## (001)-oriented silicon with a chemisorbed hydrogen adlayer (2×1 reconstruction), neutral Sn atom on Si's site, in-plane supercell area of 2.36 nm²
rev-vdW-DF2//r²SCAN+rVV10 results
remark: r2SCAN+rVV10 missed its lab check
segregation energy from the ninth atomic layer to the top atomic layer (negative if favourable): -0.18 eV
segregation energy from the ninth atomic layer to the second atomic layer (negative if favourable): -0.21 eV
segregation energy from the ninth atomic layer to the third atomic layer (between the dimer rows) (negative if favourable): -0.28 eV
segregation energy from the ninth atomic layer to the third atomic layer (under a dimer row) (negative if favourable): 0.06 eV
segregation energy from the ninth atomic layer to the fourth atomic layer (between the dimer rows) (negative if favourable): -0.21 eV
segregation energy from the ninth atomic layer to the fourth atomic layer (under a dimer row) (negative if favourable): 0.14 eV

## GaAs (001) (clean, c(4x4) alpha phase), neutral Al atom on Ga's site, A = 1.28 nm² per surface cell
RPBE//r²SCAN+rVV10 results
remark: r2SCAN+rVV10 missed its lab check
surface-layer segregation energy, referenced to the ninth layer, negative if favourable: 0.23 eV
segregation energy from the ninth atomic layer to the third atomic layer (negative if favourable): 0.04 eV
segregation energy from the ninth atomic layer to the fifth atomic layer (negative if favourable): 0.00 eV
segregation energy from the ninth atomic layer to the seventh atomic layer (negative if favourable): 0.00 eV

## Si(001) surface with a 2×1 surface unit cell and H termination, neutral S atom on Si's site, A = 2.36 nm² per surface cell
RPBE//r²SCAN+rVV10 results
remark: r2SCAN+rVV10 missed its lab check; includes a rearrangement of the surface
surface-layer segregation energy, referenced to the ninth layer, negative if favourable: -0.48 eV
E(layer 3, under a dimer row) − E(layer 9): -0.37 eV

## H-covered Si(001)-2×1, strained by −3.0% in its plane, neutral C atom on Si's site, A = 2.22 nm² per surface cell
RPBE//r²SCAN+rVV10 results
remark: r2SCAN+rVV10 missed its lab check
surface-layer segregation energy, referenced to the ninth layer, negative if favourable: -0.77 eV
layer-9-to-layer-2 segregation energy, negative values favour segregation: -0.54 eV
segregation energy from layer 9 to layer 3 (between dimer rows), negative if favorable: 0.28 eV
E(layer 3, under a dimer row) − E(layer 9): -0.53 eV
E_seg(9→4), inter-row site, negative = favourable: 0.21 eV
ΔE_seg (L9 → L4, sub-dimer-row site), <0 favourable: -0.40 eV

## H-covered Si(001)-2×1, strained by +3.0% in its plane, neutral As atom on Si's site, A = 2.51 nm² per surface cell
rev-vdW-DF2//r²SCAN+rVV10 results
remark: r2SCAN+rVV10 missed its lab check
surface-layer segregation energy, referenced to the ninth layer, negative if favourable: 0.24 eV
layer-9-to-layer-2 segregation energy, negative values favour segregation: -0.06 eV
segregation energy from layer 9 to layer 3 (between dimer rows), negative if favorable: 0.10 eV
E(layer 3, under a dimer row) − E(layer 9): -0.10 eV
E_seg(9→4), inter-row site, negative = favourable: 0.06 eV
ΔE_seg (L9 → L4, sub-dimer-row site), <0 favourable: -0.03 eV

## clean Ge(001)-2x1, neutral Ga atom on Ge's site, A = 1.28 nm² per surface cell
r²SCAN+rVV10 results
remark: this method missed its lab check; may include the trapping of the dopant's carrier
surface-layer segregation energy, referenced to the ninth layer, negative if favourable: -0.32 eV
layer-9-to-layer-2 segregation energy, negative values favour segregation: 0.10 eV
segregation energy from layer 9 to layer 3 (between dimer rows), negative if favorable: -0.10 eV
E(layer 3, under a dimer row) − E(layer 9): -0.01 eV
E_seg(9→4), inter-row site, negative = favourable: -0.05 eV
ΔE_seg (L9 → L4, sub-dimer-row site), <0 favourable: 0.06 eV

## clean Si(001)-2×1 (4-dimer supercell), neutral Sb atom on Si's site, A = 1.18 nm² per surface cell
rev-vdW-DF2//r²SCAN+rVV10 results
remark: r2SCAN+rVV10 missed its lab check
surface-layer segregation energy, referenced to the ninth layer, negative if favourable: -1.58 eV
layer-9-to-layer-2 segregation energy, negative values favour segregation: -0.61 eV
segregation energy from layer 9 to layer 3 (between dimer rows), negative if favorable: -0.48 eV
E(layer 3, under a dimer row) − E(layer 9): -0.30 eV
E_seg(9→4), inter-row site, negative = favourable: -0.43 eV
ΔE_seg (L9 → L4, sub-dimer-row site), <0 favourable: -0.36 eV

## clean Ge(001)-2x1, neutral Si atom on Ge's site, A = 1.28 nm² per surface cell
HSE06-D3(BJ)//r²SCAN+rVV10 results
remark: r2SCAN+rVV10 missed its lab check
surface-layer segregation energy, referenced to the ninth layer, negative if favourable: 0.22 eV
layer-9-to-layer-2 segregation energy, negative values favour segregation: 0.06 eV
segregation energy from layer 9 to layer 3 (between dimer rows), negative if favorable: 0.04 eV
E(layer 3, under a dimer row) − E(layer 9): -0.03 eV
E_seg(9→4), inter-row site, negative = favourable: 0.04 eV
ΔE_seg (L9 → L4, sub-dimer-row site), <0 favourable: -0.03 eV